Calculated properties

[r2SCAN meta-GGA] CuZn2Al (I4/mmm): theoretical band gap = 0.00 eV
[GGA-PBEsol] Pd2Pt4V (C2/m, #12), (1 1 0)-oriented surface, film 10.5 angstroms in thickness: surface energy = 2.27 J/m2
[GGA-PBEsol] Zn2HgS2Se (R3m, #160), Zn_Hg (q = 0) defect, supercell of 24 atoms: theoretical widest gap near the Fermi level = 0.280 eV, theoretical gap between filled and empty levels = 0.280 eV
[r2SCAN meta-GGA] Ba5V5O14 (P-3m1), Mo substituting for V (site 2 of 3), 1 in 5: density of states within about 0.4 eV of the Fermi level = 0.306 states/eV per atom, spin polarisation near the Fermi level = 91.38 %, net spin moment of the cell = 6 μB, largest spin moment on one atom = 1.813 μB
[SG4] BiRuAs (P21/c, #14), (0 1 0)-oriented surface, film 6.4 angstroms in thickness: density of states within about 0.2 eV of the Fermi level = 0.630 states/eV per atom
[HSE06 hybrid DFT] Sn4Co (I41/acd, #142) (remark: doubtful: it includes the strain energy of another functional's geometry): formation energy = 0.11 eV/atom
[r2SCAN+SOC] Zr2NbPd (P4/mmm), (110) surface, 7.1 Å film: work function = 4.07 eV
[r2SCAN+D3(BJ)] Pt2Ta2Se5Te3 (P3m1, #156), Se_Te (q = 0) defect (site 2 of 3), relative to the pure elements, supercell of 36 atoms: formation energy = -0.67 eV
[r2SCAN-L] NiNb3 (Pm-3n, #223), Fe_Ni defect, site fraction 1/8 (remark: doubtful: it includes the strain energy of another functional's geometry): substitution energy = 0.34 eV
[GGA-PBEsol] Sr2SnO4 (strontium orthostannate) (Cmce, #64), Fe_Sn defect, site fraction 1/4: net spin moment of the cell = 4 μB, largest spin moment on one atom = 3.046 μB
[HISS] SrZnO2 (Pna21): mean electron effective mass = 0.38 m_e
[r2SCAN meta-GGA] Sr2Bi2O2S3 (C2/m), (010) surface, 5.9 Å film: surface energy = 0.93 J/m2